Computed values

Compound; Symmetry; Functional; Result
Y-Sc-Ir compound YScIr; Pnma, No. 62; DFT-r2SCAN; "second-order elastic constant C44 7.3 GPa; second-order elastic constant C55 17.8 GPa; second-order elastic constant C66 31.8 GPa"
K₃Mo₂O₇Br; P6₃/mmc, No. 194; DFT-HSE06; "computed min. direct gap 4.33 eV; bandgap calculated with spin–orbit coupling (SOC) 4.24 eV"
Zr-Mn compound Zr₅Mn; C2/m, No. 12; DFT-r2SCAN; "unscreened plasma frequency 3.74 eV; square root of the mean-square Fermi velocity 2.97 ×10⁵ m/s; bulk resistivity × electron mean free path 11.2 ×10⁻¹⁶ Ω m²; minimum plasma energy ħω_p 3.17 eV; maximum plasma frequency 4.42 eV; figure of merit ρλ along the optimal transport axis 8.44 ×10⁻¹⁶ Ω m²"
Ti₃NiPt₂Ga₂Al; Amm2, No. 38; DFT-r2SCAN; "Ti 3d partial density of states at the Fermi level per eV per Ti atom 0.36; Ni 3d partial density of states at the Fermi level per eV per Ni atom 0.17; Pt 5d partial density of states at the Fermi level per eV per Pt atom 0.20; Ga 4s partial density of states at the Fermi level per eV per Ga atom 0.019; Ga 4p partial density of states at the Fermi level per eV per Ga atom 0.055; Al 3p partial density of states at the Fermi level per eV per Al atom 0.053"
magnesium vanadium oxide Mg₄V₂O₉; P-3c1, No. 165; DFT-r2SCAN; "ab-plane hole mass 2.1 mₑ; hole eff. mass (c direction) 20 mₑ"
Y7Te2; Pnma; r²SCAN+rVV10; "mean Y Bader volume 28.5 Å³; mean Te Bader volume 38.9 Å³"
C₆H₈N₂; P2₁/c, No. 14; r²SCAN+rVV10; "second-order elastic constant C11 15.0 GPa; second-order elastic constant C12 9.8 GPa; second-order elastic constant C13 6.9 GPa; second-order elastic constant C22 15.8 GPa; second-order elastic constant C23 10.5 GPa; second-order elastic constant C33 28.9 GPa"
lanthanum carbide La₃C₂; P-3m1, No. 164; r²SCAN+rVV10; "shear modulus G 15.4 GPa; Young's modulus (Y) 40.8 GPa; Poisson coefficient 0.33; D_calc 5.77 g/cm³; K 36.3 GPa; universal elastic anisotropy (AU) 8.1"
scandium vanadium carbide Sc₂VC₃; Pbam, No. 55; DFT-r2SCAN; compression modulus 189 GPa
thallium barium vanadium fluoride TlBaVF₆; P3m1, No. 156; r²SCAN+U; "average QTAIM charge of Tl 0.89 e; average QTAIM charge of Ba 1.76 e; average QTAIM charge of V 2.10 e; average QTAIM charge of F -0.79 e"
strontium protactinium titanium oxide Sr₃PaTi₂O₉; P-3m1, No. 164; DFT-r2SCAN; "site-projected magnetic moment of Pa 0.05 μB; site-projected magnetic moment of Ti 0.33 μB"
La-Y-Pt compound LaY₂Pt; Cmcm, No. 63; DFT-r2SCAN; "Js 0.10 T; spin polarization P at the Fermi energy 26 %"
CaV(PO4)2; C2/m; r²SCAN+U; "electron effective mass mn* (density of states) 9.1 mₑ; conduction-band effective DOS at 300 K 6.8e+20 cm^-3; energy offset of the next same-spin conduction band 0.08 eV; effective mass of holes 8.1 mₑ; hole DOS mass mdh 13 mₑ; Nv at 300 K 1.2e+21 cm^-3"
AgAs15; P-1; r²SCAN+rVV10; "hole mass along an axis tilted 17° from [1−10] 0.17 mₑ; hole mass along an axis tilted 3° from [110] 0.96 mₑ; hole effective mass at 9° from the c* axis 1.9 mₑ"
CdV2O6; C2/m; DFT-r2SCAN; "electron effective mass mn* (density of states) 8.1 mₑ; conduction-band effective DOS at 300 K 5.8e+20 cm^-3; energy offset of the second conduction band from the first 0.08 eV; effective mass of holes 4.3 mₑ; hole DOS mass mdh 12 mₑ; Nv at 300 K 1.1e+21 cm^-3"
calcium rhenium oxide CaReO₄; Pbcn, No. 60; DFT-HSE06; computed Eg 1.56 eV
Ca3Ga2Si3; Cmcm; DFT-r2SCAN; "unscreened plasma frequency 2.83 eV; square root of the mean-square Fermi velocity 3.99 ×10⁵ m/s; bulk resistivity × electron mean free path 26.7 ×10⁻¹⁶ Ω m²; minimum plasma energy ħω_p 2.17 eV; maximum plasma frequency 3.49 eV; figure of merit ρλ along the optimal transport axis 17.9 ×10⁻¹⁶ Ω m²"
calcium bismuth oxide CaBi₂O₄; C2/m, No. 12; DFT-r2SCAN; "Bi quadrupolar coupling magnitude 577 MHz; highest-frequency Bi NQR line 95.3 MHz"
hafnium tantalum carbide HfTa₅C₅; C2/m, No. 12; DFT-r2SCAN; "mean Hf Bader volume 10.3 Å³; mean Ta Bader volume 12.9 Å³; mean C Bader volume 11.7 Å³"
NbMnPd6; P4/mmm; DFT-r2SCAN; N(EF) 0.25 per eV per atom
Ba3SrPtBi2; Immm; r²SCAN+rVV10; "Sr–Pt nearest-neighbor distance 2.82 Å; Ba–Pt nearest-neighbor distance 2.85 Å; Ba–Bi nearest-neighbor distance 3.50 Å"
BaAuZn2Ga; I4mm; DFT-r2SCAN; "ε2^inter(0.5 eV) 20; ε2^inter(0.75 eV) 31; ε2^inter(1 eV) 39; ε2^inter(1.25 eV) 44; ε2^inter(1.5 eV) 31; ε2^inter(2 eV) 26"
CrPu(BO₃)₂; R-3, No. 148; DFT-HSE06; "max. abs. magnetic moment per Pu atom (within atomic spheres) 4.49 μB; max. abs. magnetic moment per Cr atom (within atomic spheres) 2.50 μB"
2H-PbI₂; -; r²SCAN+rVV10; "ab-plane hole mass 1.2 mₑ; hole eff. mass (c direction) 0.88 mₑ"